Computed values

Calculations on ordered Sc0.5In0.5N [P4/mmm] with DFT (PBE) yield a bulk modulus K of 178 GPa.
Calculations on ordered CdSnSe0.5Te1.5 [P4/mmm] with MACE-MPA-0 (machine-learned potential) yield a bulk modulus K of 40 GPa.
Calculations on zinc-blende GeC [F-43m] with DFT (r2SCAN) yield a calculated energy band gap of 1.89 eV.
Calculations on BiBaS2F [P4/nmm] with rev-vdW-DF2 yield a volume of 25.4 Å³ per atom.